[ωB97M-V with measured sublimation enthalpies and rev-vdW-DF2's formation energy of the solid] reaction 2 Ni(dmap)2(g) + 13 AlH(CH3)2(g) → Ni2Al3(s) + 4 Al(dmap)(CH3)2(g) + 6 Al(CH3)3(g) + 13/2 H2(g), dmap: 1-dimethylamino-2-propoxide (remark: this method missed its lab check): reaction enthalpy at 298 K = -17.43 eV
[ωB97M(2) with measured sublimation enthalpies and rev-vdW-DF2's formation energy of the solid] net deposition reaction MoI4 (g) + 6 Si2Cl6 (g) -> MoSi2 (s) + 6 SiCl4 (g) + 4 SiCl3I (g) (remark: the same calculation in ωB97M-V missed its lab check): reaction enthalpy at 298 K = -4.66 eV
[ωB97M-V with measured sublimation enthalpies] the reaction Ru(dmpd)2(g) + 8 O3(g) → Ru(s) + 10 CO2(g) + 4 CO(g) + 11 H2(g), dmpd: 2,4-dimethylpentadienyl (remark: this method missed its lab check): reaction enthalpy at 298 K = -60.96 eV
[ωB97M-V with measured sublimation enthalpies] reaction Ir(CH2CHCH2)(CO)3(g) + 1/3 NH3(g) → Ir(s) + 3/2 C2H2(g) + 3 CO(g) + 3/2 H2(g) + 1/6 N2(g) (remark: this method missed its lab check): reaction enthalpy at 298 K = 4.23 eV
[ωB97M-V with measured sublimation enthalpies] reaction NiCp(NO)(g) + 11/2 O2(g) → Ni(s) + 5 CO2(g) + 3/2 H2(g) + NO(g) + H2O(g) (remark: this method missed its lab check): reaction enthalpy at 298 K = -24.25 eV
[ωB97M-V with measured sublimation enthalpies and rev-vdW-DF2's formation energy of the solid] Ti(C6H6)2(g) + 3 SiH2Cl2(g) → TiSi(s) + 2 C6H6(g) + 2 SiHCl3(g) + 2 H2(g) (remark: this method missed its lab check): reaction enthalpy at 298 K = -2.61 eV
[ωB97M(2) with measured sublimation enthalpies] reaction 3 WOF4(g) + 1/2 chd(g) → W(s) + 2 WF6(g) + 3 CO(g) + 2 H2(g), chd: 1,3-cyclohexadiene (remark: the same calculation in ωB97M-V missed its lab check): reaction enthalpy at 298 K = 4.72 eV
[CCSD(T) with measured sublimation enthalpies] the reaction RhH(PF3)4(g) + 9/2 O3(g) → Rh(s) + 4 POF3(g) + 9/2 O2(g) + 1/2 H2O(g): reaction enthalpy at 298 K = -18.82 eV
[CCSD(T) with measured sublimation enthalpies and rev-vdW-DF2's formation energy of the solid] reaction Sc(MeCp)3(g) + 3/2 [AlI3]2(g) + 3 H2(g) → Al3Sc(s) + 3 cyclo[C(CH2)CHCHCHCH](g) + 9 HI(g): reaction enthalpy at 298 K = 15.48 eV
[ωB97M-V with measured sublimation enthalpies and rev-vdW-DF2's formation energy of the solid] reaction RhF6(g) + 2 Al(CH3)2Cl(g) + 3 H2(g) → RhAl(s) + Al(CH3)Cl2(g) + 3 CH3(g) + 6 HF(g) (remark: this method missed its lab check): reaction enthalpy at 298 K = -7.18 eV
[ωB97M(2) with measured sublimation enthalpies] reaction CoCp(CO)2(g) + 1/2 CH3OH(g) → Co(s) + CpH(g) + 1/2 HCHO(g) + 2 CO(g) (remark: the same calculation in ωB97M-V missed its lab check): reaction enthalpy at 298 K = 3.46 eV
[CCSD(T) with measured sublimation enthalpies] reaction 1/2 [Cu(Me-amd)]2(g) + HCOOH(g) → Cu(s) + HMe-amd(g) + CO2(g) + 1/2 H2(g), HMe-amd: N,N'-dimethylacetamidine, Me-amd: N,N'-dimethylacetamidinate: reaction enthalpy at 298 K = -0.31 eV
[ωB97M-V with measured sublimation enthalpies and rev-vdW-DF2's formation energy of the solid] reaction 1/2 [CoCl2]2(g) + 5/6 Si3H8(g) → CoSi2(s) + 1/2 SiCl4(g) + 10/3 H2(g) (remark: this method missed its lab check): reaction enthalpy at 298 K = -3.85 eV
[CCSD(T) with measured sublimation enthalpies] reaction Pt(acac)2(g) + 8 O2(g) → Pt(s) + 10 CO2(g) + 7 H2(g), acac: acetylacetonate: reaction enthalpy at 298 K = -34.25 eV
[ωB97M-V with measured sublimation enthalpies] the reaction Mo(PF3)6(g) + O2(g) → Mo(s) + 2 POF3(g) + 4 PF3(g) (remark: this method missed its lab check): reaction enthalpy at 298 K = -3.55 eV
[ωB97M(2) with measured sublimation enthalpies and rev-vdW-DF2's formation energy of the solid] reaction TiCpCl3(g) + 7/2 SiH4(g) → TiSi2(s) + CpH(g) + 3/2 SiCl2(g) + 13/2 H2(g) (remark: the same calculation in ωB97M-V missed its lab check): reaction enthalpy at 298 K = 2.38 eV
[ωB97M-V with measured sublimation enthalpies and rev-vdW-DF2's formation energy of the solid] reaction 5 Ti(CH3)2Cp2(g) + 3/2 Si3H8(g) → Ti5Si3(s) + 10 CpH(g) + 5 C2H4(g) + 3 H2(g) + 3/2 SiH4(g) (remark: this method missed its lab check): reaction enthalpy at 298 K = 4.35 eV
[ωB97M(2) with measured sublimation enthalpies and rev-vdW-DF2's formation energy of the solid] reaction Ni(CH2CHCH2)2(g) + 3 [Al(CH3)2Cl]2(g) + 5/2 H2(g) → NiAl(s) + 2 Al(CH2CHCH2)(CH3)2(g) + 3 Al(CH3)Cl2(g) + 5 CH4(g) (remark: the same calculation in ωB97M-V missed its lab check): reaction enthalpy at 298 K = 0.66 eV
[ωB97M-V with measured sublimation enthalpies and rev-vdW-DF2's formation energy of the solid] reaction TaH3Cp2(g) + 2 SiH3CH3(g) → TaSi2(s) + 2 CpH(g) + 2/3 CH3CCH(g) + 31/6 H2(g) (remark: this method missed its lab check): reaction enthalpy at 298 K = 1.94 eV